{"compound": "freestanding GaN thin film with (110) surfaces and 9 cation layers derived from the Fm-3m rocksalt structure", "system": "clean slab", "method": "one-shot HSE06 on r²SCAN+rVV10 orbitals and geometries", "remark": "not checked against measurements; unsure, as the film's gap is nearly or fully closed in r2SCAN+rVV10; it may have no barrier to the lower form; only metastable", "surface energy σ (mean of both faces) [J/m^2]": 2.09, "total energy with respect to the bulk wurtzite structure (space group P63mc) [meV per cation]": 1335.8}
{"compound": "interstitial O near the interface of Al2O3 on Al0.25Ga0.75N(0001)", "system": "3.8 Å into the amorphous Al2O3 from interface 1, the Ga face, (0001), of Al0.25Ga0.75N against Al2O3, bonded to 2 Al + 1 O at charge 0, bonded to 3 Al at charge -2", "method": "HSE06", "remark": "one site in one model", "total spin magnetization in charge state -2 [Bohr magnetons]": 0.00, "shortest bond length of the O atom, to Al, charge state -2 [Å]": 1.793, "IAO charge of the O atom, charge state -2 [e]": -0.94}
{"compound": "the reaction SiH2I2* → SiH2I* + I* on Ni-terminated δ-Ni2Si(100) (axes b < a < c) precovered with 5.7 I per nm²", "system": "1.05 nm² cell", "method": "rev-vdW-DF2", "remark": "this method missed its lab check on clean surfaces' barriers; a lower path, on which other bonds change too, may exist", "Ea,app (from the gas-phase reactant) [eV]": -0.25, "TS energy shift, covered minus clean surface, gas-referenced [eV]": 2.09}
{"compound": "In-Ga-Zn oxide (amorphous, 1:3:2 metal atomic ratio)", "system": "In atom (with a share of the trapped electrons; neighbours O at 2.13, 2.17 and 2.17 Å; nearest metal In at 2.90 Å; 3.88 Å from the defect) at interstitial H (charge -1; as a hydroxyl; nearest metals Zn at 2.6 Å, Zn at 2.7 Å, Ga at 2.7 Å, In at 2.8 Å and Ga at 2.9 Å)", "method": "r²SCAN ΔSCF", "remark": "not checked against measurements; a learned potential made the glass; metals trap two of the electrons, and in HSE06 such forms are almost never as stable as charge +1; without the cell's charged background, about 0.2 eV higher per unit of positive charge", "ΔBE(In 3d) relative to the In mean in the defect-free film [eV]": -0.24}
{"compound": "single manganese adatom at an A-type step, with its square microfacet, on Os(0001)", "method": "RPBE", "remark": "the same calculation in r2SCAN+rVV10 missed its lab check on metal adatoms", "atomic adsorption energy at the ascending step edge, relative to the free atom (negative if bound) [eV]": -4.102}
{"compound": "gas-phase dissociative ionization e⁻ + Si(OMe)3(acac) → Si(OMe)3 + acac⁺ (rearranged) + 2 e⁻", "system": "acac: acetylacetonato", "method": "r²SCAN-D4//ωB97X-D3(BJ)", "remark": "not checked against measurements", "thermochemical threshold Eth(0 K) [eV]": 12.62}
{"compound": "β-Ga2O3", "space_group": "C2/m", "system": "Rh on Ga's site, on the Ga site with 6 O neighbours at a mean 2.00 Å, net spin 2 μB at charge +2 and 1 μB at charge +1", "method": "r2SCAN", "remark": "one charge would lose its carrier to a band; the host also self-traps holes; such energies were too low in their lab check", "vertical optical ionization energy, hole to the valence band, initial charge state +2 [eV]": 0.52}
{"compound": "α-cristobalite SiO2(101) with 4.9 single Si-OH groups per nm²", "system": "reaction O-Si(nPr)Cl2* + H2O + H2O → O-Si(nPr)Cl(OH)* + HCl + H2O (co-reactant's ligand exchange; following O-H* + Si(nPr)Cl3 → O-Si(nPr)Cl2* + HCl; the grafted Si is bonded to one O of the surface), 1.63 nm² simulation cell", "method": "ωB97M-V//r²SCAN+rVV10", "remark": "r2SCAN+rVV10 missed its lab check on barriers; a higher saddle may lie on the way; a lower path may exist", "activation barrier, largest rise from a minimum to a saddle [eV]": 0.96, "ΔE‡ measured from the infinitely separated reactants [eV]": -0.16, "backward barrier, largest climb from a minimum to a saddle [eV]": 0.82}
{"compound": "unsupported ultrathin film of rutile-phase SnO2 (P42/mnm) consisting of 3 cation planes parallel to (101)", "system": "clean slab", "method": "one-shot HSE06 on r²SCAN+rVV10 orbitals and geometries", "remark": "not checked against measurements", "surface energy σ (mean of both faces) [J/m^2]": 1.66, "energy relative to bulk rutile (P42/mnm) [meV per cation]": 936.6}
{"compound": "the gas-phase silylation NiCl2 + Si2Cl6 → Ni(SiCl3)Cl + SiCl4", "method": "transition-state theory with Eckart tunneling on ωB97M-V//ωB97X-D3(BJ)", "remark": "not checked against measurements; needs a change of spin, so may be far slower", "log10 reaction probability per collision (100 °C, triplet channel, high-pressure limit)": -15.4, "log10 reaction probability per collision (200 °C, triplet channel, high-pressure limit)": -13.1, "log10 reaction probability per collision (300 °C, triplet channel, high-pressure limit)": -11.6, "log10 reaction probability per collision (400 °C, triplet channel, high-pressure limit)": -10.5}
{"compound": "wurtzite ZnO", "space_group": "P63mc", "system": "S on O's site next to a vacancy of O, net spin 0 μB at charge +2 and 1 μB at charge +1, in a metastable form at charge +1", "method": "DD-r²SCAN", "remark": "one charge is never the lowest (negative U); from an extrapolated curve; such barriers missed their lab check, and real ones can be far lower", "height of the crossing point above the initial-state minimum in the configuration coordinate diagram, electron capture at q = +2 [eV]": 0.02, "Marcus electron-capture barrier, q = +2 [eV]": 0.02, "Marcus barrier for hole capture in charge state +1 [eV]": 0.29}
{"compound": "NTi2", "space_group": "#136", "system": "interstitial Sb (Sb_{i})", "method": "RPBE on r²SCAN geometries", "remark": "not checked against measurements", "E_sol(Sb) vs. bulk Sb [eV]": 5.69}
{"compound": "Cu substituting for Al at the Σ11 (113)[1-10] symmetric tilt grain boundary in L12 Al3Sc", "system": "0.9 solute atoms per nm²", "method": "r2SCAN", "remark": "the solute's site lies off the boundary plane", "closest Cu-Al approach [Å]": 2.60, "closest Cu-Sc approach [Å]": 2.89, "net Bader charge of the Cu solute atom [e]": -1.00, "change in grain boundary normal expansion with respect to the clean boundary [Å]": -0.03}
{"compound": "amorphous InGaZnO4 slab bearing 6.9 OH per square nanometer of surface", "system": "band of the bend of OH bonded to Ga (mixed with the bend of OH bonded to two Zn; the higher in wavenumber of 2 such; one mode per cell) at the reacting site after the step O-H* + AlMe3 → O-AlMe2* + CH4, slab model with a cell area of 1.2 nm²", "method": "rev-vdW-DF2", "remark": "such values missed their lab check in r2SCAN+rVV10; one small patch, and a learned potential made the glass; the product may have lower forms", "wave number (harmonic) [cm-1]": 956}
{"compound": "clean Ir(111) surface", "system": "band of the symmetric Si-C stretch of CH3 bonded to Si (one mode per cell) at the reacting site after the step SiMe3* → SiMe2* + Me* (earlier: SiMe3(NMe2) dissociates at its bond to NMe2), slab model with a cell area of 1.0 nm²", "method": "r²SCAN+rVV10", "remark": "such values missed their lab check in r2SCAN+rVV10; the product may have lower forms", "wave number (harmonic) [cm-1]": 669, "harmonic frequency of the deuterated isotopologue (D replacing H) [cm-1]": 605}
{"compound": "monolayer MoS2, with one top S in 16 missing", "system": "etch step PF3(g) → F (on 2 Mo) + PF2 (near the surface, with no covalent bond to it) (PF3 breaking its P-F bond), 1.40 nm² cell", "method": "HSE06-D3(BJ)//r²SCAN+rVV10", "remark": "not checked against measurements", "energy change on adsorption of the intact reactant (negative if bound) [eV]": -0.33, "ΔE_rxn from isolated reactants to product [eV]": 0.91}
{"compound": "gas-phase DEA channel Nb(SiH3)Cl4 + e⁻ → NbCl4 + SiH3⁻", "method": "CCSD(T)//ωB97X-D3(BJ)", "remark": "not checked against measurements", "thermochemical threshold Eth(0 K) [eV]": 0.08}
{"compound": "amorphous SiOCN with 11% H (modelled as Si40O40N18C10H14)", "system": "reaction Si-N + CH3OH → Si-OCH3 + H-N of one molecule with one Si-N bond, at one 1.78 Å bond picked as typical, with the attacked Si bonded to 1 O, 2 N and 1 C, and the leaving N to 3 Si at angles of 109° and 126° to the bond, in the product", "method": "r²SCAN+rVV10", "remark": "the glass is a bond-switching model; the attacked bond doesn't fully break", "interatomic distance from the attacked Si center to the leaving-group N [Å]": 1.94, "Si(attacked)–O(molecule) distance [Å]": 1.79, "distance of the transferred hydrogen atom from the molecule's oxygen atom [Å]": 3.36, "leaving N–transferred H separation [Å]": 1.04}
{"compound": "amorphous In-Ga-Zn oxide (In:Ga:Zn = 1:4:1)", "system": "O atom (bonded to 3 Ga; 2.10 Å from the defect) at an O vacancy holding one H (charge -1; as H on metal; the missing O was bonded to 3 Ga; nearest metals Ga at 1.7 Å, Ga at 1.7 Å, Ga at 1.7 Å, Ga at 3.5 Å and Ga at 3.7 Å)", "method": "HSE06 on r²SCAN geometries", "remark": "such values missed their lab check; a learned potential made the glass; metals trap two of the electrons, and in HSE06 such forms are almost never as stable as charge +1", "¹⁷O quadrupolar coupling constant C_Q [MHz]": 6.48}
{"compound": "the reaction Ni(tmeda)Cl2* + SiCl3* → Ni(tmeda)Cl* + SiCl4* on Ni/Si-terminated NiSi(010) (axes b < a < c)", "system": "tmeda: tetramethylethylenediamine", "method": "r²SCAN+rVV10//rev-vdW-DF2", "remark": "the same calculation in rev-vdW-DF2 missed its lab check", "Ea relative to separately adsorbed reactants [eV]": 1.88}
{"compound": "NbAl3", "space_group": "I4/mmm", "system": "D022 structure, in tension along [001], other stresses relaxed", "method": "r2SCAN", "transverse strain perpendicular to the loading direction and to [100] at 1% tensile strain [%]": -0.1, "transverse strain perpendicular to the loading direction and to [100] at 2.5% tensile strain [%]": -0.3, "transverse strain perpendicular to the loading direction and to [100] at 5% tensile strain [%]": -0.5, "transverse strain perpendicular to the loading direction and to [100] at 7.5% tensile strain [%]": -0.7, "transverse strain perpendicular to the loading direction and to [100] at 10% tensile strain [%]": -0.9, "transverse strain perpendicular to the loading direction and to [100] at 12.5% tensile strain [%]": -1.0}
{"compound": "V_O–Cl complex near the interface of SiO2 with Si(001), model 2", "system": "0.8 angstroms inside the silicon from interface 1", "method": "HSE06", "remark": "one site in one model; the passivant doesn't stay bonded at the defect; this method missed its lab check", "trap energy ET − EV for the +1/-1 transition, referenced to the Si valence band [eV]": 0.70}
{"compound": "combined attack of HF and H3O⁺ on a Hf(OH)3-OHf(OH)3 cluster representing HfO2 with Hf–O bond rupture in aqueous medium", "system": "3 extra explicit H2O, [preassociated etchant] = 1 M, via initial coordination of the entering group to the metal", "method": "r²SCAN-D4/SMD//B3LYP-D4", "remark": "this method missed its lab check; the metal has fewer neighbors than in many solids, so may react far more easily than its film; the metal may hold too few waters; ωB97M-V's barriers on metals are below measured ones; forms with a further bridge, which can be much lower, were left out", "free energy of activation ΔG_act (25 °C, max. rise from reactants or any prior minimum) [kJ mol⁻¹]": 49.6, "log10 of the Eyring rate constant per bond (s⁻¹) at 25 °C and 1 M preassociated etchant": 4.1}
{"compound": "gas-phase dissociative ionization e⁻ + PCl2(NHtBu) → PCl(NHtBu)⁺ + Cl + 2 e⁻", "method": "CCSD(T)//ωB97X-D3(BJ)", "remark": "not checked against measurements", "thermochemical threshold Eth(0 K) [eV]": 9.97}